DFT results

Calculations on a Ga atom (bonded to 4 O; 3.74 Å from the defect) at an O vacancy (charge 0; the missing O was bonded to 2 Ga and 1 Zn; nearest metals Ga at 1.5 Å, Ga at 1.6 Å, Zn at 3.3 Å, Ga at 3.3 Å and Ga at 3.5 Å) in amorphous GaZnO_x (Ga/Zn = 2/1) with r2SCAN (remark: such values missed their lab check; a learned potential made the glass) yield a ⁷¹Ga C_Q of -12.3 MHz and a η (EFG) of 0.19. With LAK on r2SCAN geometries, we obtain for a Ga atom (neighbours O at 1.79, 1.79, 1.87 and 1.94 Å; nearest metal Ga at 2.69 Å; 2.29 Å from the defect) at interstitial H (charge +1; as a hydroxyl; nearest metals Ga at 2.3 Å, Ga at 2.5 Å, In at 2.5 Å, Ga at 2.6 Å and Ga at 3.0 Å) in amorphous InGaO_x (In/Ga = 1/5) (remark: such values missed their lab check; a learned potential made the glass) a ⁷¹Ga C_Q of 31.0 MHz and a η (EFG) of 0.56. With HSE06 on r2SCAN geometries, we obtain for a Ga atom (bonded to 4 O; 3.83 Å from the defect) at interstitial H (charge +1; as a hydroxyl; nearest metals In at 2.4 Å, Ga at 2.4 Å, Ga at 2.5 Å, In at 2.6 Å and In at 3.8 Å) in amorphous InGaO_x (In/Ga = 1/1) (remark: such values missed their lab check; a learned potential made the glass) a ⁷¹Ga C_Q of 17.3 MHz. With HSE06 on r2SCAN geometries, we obtain for a Ga atom (neighbours O at 1.81, 1.85, 1.85 and 1.94 Å; nearest metal Ga at 2.83 Å; 2.6 Å from the defect) at interstitial H (charge +1; as a hydroxyl; nearest metals Ga at 2.5 Å, Ga at 2.6 Å, Ga at 3.1 Å, Ga at 3.4 Å and Ga at 3.5 Å) in amorphous GaZnO_x (Ga/Zn = 5/1) (remark: such values missed their lab check; a learned potential made the glass) a ⁷¹Ga C_Q of -25.0 MHz and a η (EFG) of 0.65.